Simulation summary

magnesium cadmium cobalt oxide (Mg2CdCo3O6) (space group P3m1, No. 156)
functional: CHGNet 0.3.0 (machine-learned potential)
volume: 10 Å³ per atom

indium lithium sulfide (InLiS) (space group P4/mmm, No. 123)
functional: MACE-MPA-0 (machine-learned potential)
remark: without LO-TO splitting
highest zone-center phonon frequency: 299 cm⁻¹

potassium lithium arsenide (K2LiAs) (space group P6_3/mmc, No. 194)
functional: PBEsol
density: 2.307 g/cm³
mean distance to the nearest neighbour: 3.090 Å
lattice constant a: 4.929 Å
lattice constant c: 10.95 Å
mean distance from the Li site to its 3 nearest neighbours: 2.846 Å

titanium molybdenum nitride (TiMoN2) (space group P3m1, No. 156), -2% biaxial strain in the (0001) plane
functional: PET-OMat-S (machine-learned potential)
volume: 10 Å³ per atom